DFT results

Compound; System; Functional; Remark; log10 of the net rate per site in s⁻¹ at 150 °C, for this reaction in the absence of competing ones; log10 of the net rate per site in s⁻¹ at 250 °C, for this reaction in the absence of competing ones; log10 of the net rate per site in s⁻¹ at 350 °C, for this reaction in the absence of competing ones
clean TiN(100); "reaction Ru(cymene)(chd) → Ru(chd)* + cymene* (Ru(cymene)(chd) = (1,3-cyclohexadiene)(p-cymene)ruthenium) at a full inhibitor layer of acetic acid (bound by AcOH → C2H3O2* + ½ H2; 5.6 per nm²), 1.78 nm² slab cell, gas phase at 10 Pa"; transition-state theory on rev-vdW-DF2//r²SCAN+rVV10; "not checked against measurements; a surface atom is drawn up, over an unknown barrier; from a constrained structure, not a true saddle; its electronic state is in doubt; the final products' energy is unknown; the inhibitors move aside, over an unknown barrier; with estimated vibrations"; -73.3; -59.8; -50.6